Simulation summary

SrCa2Pd2(100) (space group P4/mbm, tetragonal), 3.9-Å-thick slab by GGA-PBEsol (remark: doubtful) -> density of states N(E) averaged over approximately EF ± 0.2 eV 0.408 states/eV per atom
Fe2Pt3Ni (space group P4/mmm, tetragonal) by vdW-DF-C09 -> density of states N(E) averaged over approximately EF ± 0.2 eV 1.073 states/eV per atom, spin polarization around the Fermi energy -39.66 %, largest on-site spin moment 2.946 μ_B